Calculated properties

cubic YN (100) deposited on cubic CdO (100)
functional: r2SCAN+rVV10 with HSE06 band edges
valence band offset ΔE_v (positive if lower in CdO): 1.64 eV
conduction band offset ΔE_c (positive if lower in CdO): 1.82 eV

Pm-3m KNiF3(100) on F-43m ZnS(100)
functional: r2SCAN+rVV10 with HSE06 band edges
valence band offset ΔE_v (positive if lower in ZnS): -1.25 eV
conduction band offset ΔE_c (positive if lower in ZnS): 1.59 eV

Fd-3m Ca2Ta2O7(100) on I41/amd TiO2(112), fit 2
functional: r2SCAN+rVV10 with HSE06 band edges
valence band offset ΔE_v (positive if lower in TiO₂): 1.98 eV
conduction band offset ΔE_c (positive if lower in TiO₂): 2.10 eV

P41212 SiO2(001) on Fd-3m C(100)
functional: r2SCAN+rVV10 with HSE06 band edges
valence band offset ΔE_v (positive if lower in C): -2.91 eV
conduction band offset ΔE_c (positive if lower in C): -0.662 eV

tetragonal LaSF (001) deposited on hexagonal PbI₂ (0001) [4H polytype]
functional: r2SCAN+rVV10 with HSE06 band edges
valence band offset ΔE_v (positive if lower in PbI₂): -0.266 eV
conduction band offset ΔE_c (positive if lower in PbI₂): -0.111 eV

rhombohedral Ba₃V₂O₈ (0001) deposited on monoclinic SrAl₄O₇ (110)
functional: r2SCAN+rVV10 with HSE06 band edges
valence band offset ΔE_v (positive if lower in SrAl₄O₇): 0.0308 eV
conduction band offset ΔE_c (positive if lower in SrAl₄O₇): -0.219 eV

cubic RbCaF₃ (110) deposited on cubic KHgF₃ (110)
functional: r2SCAN+rVV10 with HSE06 band edges
valence band offset ΔE_v (positive if lower in KHgF₃): -2.39 eV
conduction band offset ΔE_c (positive if lower in KHgF₃): 4.16 eV

cubic YPtSb (110) deposited on tetragonal CuGaS₂ (101)
functional: r2SCAN+rVV10 with HSE06 band edges
valence band offset ΔE_v (positive if lower in CuGaS₂): 1.34 eV
conduction band offset ΔE_c (positive if lower in CuGaS₂): -0.199 eV